{"formula": "ZrIrSn intermetallic", "sg": "P-62c, No. 190", "xc": "DFT-r2SCAN", "magnetization M [Bohr magnetons per atom]": 0.0}
{"formula": "silver hafnium oxide Ag2Hf3O7", "sg": "P6_3, No. 173", "xc": "DFT-HSE06", "magnetization M [Bohr magnetons per atom]": 0.0}